With DFT (r2SCAN), we obtain for a Ga atom (neighbours O at 1.80, 1.81, 1.90 and 1.96 Å; nearest metal Zn at 2.89 Å; 4.81 Å from the defect) at an O vacancy (charge +1; the missing O was bonded to 2 Ga and 1 Zn; nearest metals Ga at 1.7 Å, Zn at 2.3 Å, Ga at 3.1 Å, Ga at 3.3 Å and Ga at 3.4 Å) in amorphous Ga-Zn oxide (Ga:Zn = 2:1) (remark: not checked against measurements; a learned potential made the glass; it may ionize in a larger cell; this method's Ga and In couplings were 30 to 70% too small in two measured radicals; the isotropic part lacks core polarization; this form is never the stable one in HSE06) a ⁶⁹Ga isotropic hyperfine coupling constant of 67.2 MHz, a smallest-magnitude principal component of the ⁶⁹Ga HFC tensor of 66.2 MHz, a principal ⁶⁹Ga hyperfine coupling constant of intermediate magnitude of 66.4 MHz and a largest-magnitude ⁶⁹Ga A-tensor principal component of 69.2 MHz. With HSE06 on r2SCAN geometries, we obtain for a Ga atom (neighbours O at 1.81, 1.86 and 1.88 Å; nearest metal Zn at 2.68 Å; 1.88 Å from the defect) with the most spin in its sphere at an O vacancy holding one H (charge 0; as H on metal; the missing O was bonded to 1 In, 1 Ga and 1 Zn; nearest metals Ga at 1.9 Å, Zn at 1.9 Å, In at 2.5 Å, Ga at 2.6 Å and In at 2.9 Å) in InGaZnO4 in the amorphous phase (remark: not checked against measurements; a learned potential made the glass; it may ionize in a larger cell; this method's Ga and In couplings were 30 to 70% too small in two measured radicals; the isotropic part lacks core polarization; this form is never the stable one in HSE06) a ⁶⁹Ga isotropic hyperfine coupling constant of 2062 MHz, a smallest-magnitude principal component of the ⁶⁹Ga HFC tensor of 1980 MHz, a principal ⁶⁹Ga hyperfine coupling constant of intermediate magnitude of 1983 MHz and a largest-magnitude ⁶⁹Ga A-tensor principal component of 2222 MHz. With LAK on r2SCAN geometries, we obtain for a Ga atom (neighbours O at 1.82, 1.84, 1.88 and 2.00 Å; nearest metal Ga at 3.01 Å; 4.82 Å from the defect) at an O vacancy (charge +1; the missing O was bonded to 1 In and 2 Ga; nearest metals Ga at 1.8 Å, In at 2.0 Å, Ga at 2.2 Å, Zn at 3.0 Å and In at 3.2 Å) in amorphous indium gallium zinc oxide with an atomic ratio of In:Ga:Zn = 2:3:1 (remark: not checked against measurements; a learned potential made the glass; the isotropic part lacks core polarization; this form is never the stable one in HSE06) a ⁶⁹Ga isotropic hyperfine coupling constant of 53.3 MHz, a smallest-magnitude principal component of the ⁶⁹Ga HFC tensor of 50.6 MHz, a principal ⁶⁹Ga hyperfine coupling constant of intermediate magnitude of 50.8 MHz and a largest-magnitude ⁶⁹Ga A-tensor principal component of 58.5 MHz.